crystal  symmetry  case  method  remark  result  experiment
cubic LaAlO3  Pm-3m  +1.6% uniaxial strain along [111]  PW91  -  energy relative to the unstrained cell 3.020 meV/atom; uniaxial stress, positive in tension 5.546 GPa  -
TaNb  Pm-3m  -  MACE-MPA-0 (machine-learned potential)  -  bulk modulus 174 GPa  -
HfO8Si2Zr  I-4m2, No. 119  +0.8% biaxial strain in the (001) plane  LAK  -  theoretical band gap 5.24 eV  -
LiCaSb  P4/nmm  +1% biaxial strain in the (001) plane  WC  -  volume 24.8 Å³ per atom  -
ClPPbV  -  nanosheet, on the lattice of TaPbPCl  PBE  -  theoretical band gap 0.00 eV  -
L12 Ir3Ta  Pm-3m, No. 221  +0.75% biaxial strain in the (001) plane  vdW-DF-C09  without LO-TO splitting  highest zone-center phonon frequency 180 cm⁻¹  -
AlGaSb2  P4/mmm  -  PBEsol  -  volume 23.1 Å³ per atom  -
O2Sc2Se  I4/mmm, No. 139  -  LDA  -  volume 14.0 Å³ per atom  -
GaIn3N4  Cm, No. 8  -  PET-MAD-S 1.6 (machine-learned potential)  -  formation energy -0.22 eV per atom  -
PbCl2  -  sheet, on the lattice of PbBr2  HSE06@PBE  -  theoretical smallest direct gap 4.738 eV  -
CCuFe2Pd3  Fd-3m, No. 227  -  PBE  -  lattice constant a 11.27 Å  -
WMoSe2Te2  P3m1  at 3 GPa  HSE06  -  theoretical band gap 0.82 eV  -
Pb2SSe  P4/mmm, No. 123  -  PBEsol  without LO-TO splitting  highest zone-center phonon frequency 104 cm⁻¹  -
Co2NiAl  Pmmm  on the lattice of Co2PtAl  WC  -  density of states within about 0.2 eV of the Fermi level 1.424 states/eV per atom; mean Fermi velocity 1.874 10⁵ m/s; spin polarisation near the Fermi level -72.86 %; largest spin moment on one atom 1.239 μB  -
CuGaSSe  P3m1  -  PBE+D4  -  theoretical band gap 0.00 eV  CuGaSSe (I-42d): optical gap = 1.92 eV (absorption)
As3In4P  P3m1, No. 156  -  SevenNet-0 (machine-learned potential)  without LO-TO splitting  highest zone-center phonon frequency 292 cm⁻¹  -